Computed values

When substitutional hydrogen on an oxygen site, H_O, in amorphous indium gallium zinc oxide (In:Ga:Zn = 3:1:2) (charge +1, with H bonded to Zn at 1.68 Å, In at 1.84 Å, and 2.64 Å from the nearest O) is calculated with r²SCAN (remark: a learned potential made the glass; this method's wavenumbers just missed their lab check), the highest harmonic wavenumber of H is 1610 cm-1 and the Bader charge of H is -0.44 e.